Simulation summary

| Crystal | Method | Remark | Segregation energy from the same defect in bulk RhAl (negative if bound) [eV] |
|---|---|---|---|
| grain-boundary diffusion of interstitial B along the Σ5 (310)[001] STGB of CsCl-type RhAl | PBEsol | not checked against measurements | -4.56 |